DFT results

With r²SCAN, we obtain for Rh2Pt9Au in P4/mmm a resistivity times mean free path along worst axis of 7.96 ×10⁻¹⁶ Ω m² and a spin polarisation of current of 17 %.

Calculations on SnIn4LaS8 in R3m with r2SCAN+rVV10 yield a resistivity times mean free path along worst axis of 91.4 ×10⁻¹⁶ Ω m².

Calculations on Al2AgBa2 in C2/c with r²SCAN yield a resistivity times mean free path along worst axis of 57.7 ×10⁻¹⁶ Ω m².

Calculations on Al2Au13 in P-1 with r²SCAN yield a resistivity times mean free path along worst axis of 13.4 ×10⁻¹⁶ Ω m².